Q: What does HISS give for tetragonal Co1 Fe3 Ni1 (space group P4mm, no. 99)?
A: The net magnetization is 2.27 μB per atom.

Task: estimate the LDA result for a sheet of Ca2MnBr6 (space group C2/m) (1 layer).
Answer: net magnetization 0.56 μB per atom

Q: What does r2SCAN give for the (001) surface of ErTiSi (space group P4/nmm) (7.5 Å film) (remark: doubtful: the cell isn't fully relaxed)?
A: The net magnetization is 1.14 μB per atom.

Task: estimate the PBEsol+SOC result for cubic Co1 O6 Pb2 U1 (space group Fm-3m, no. 225) (remark: doubtful).
Answer: net magnetization 0.09 μB per atom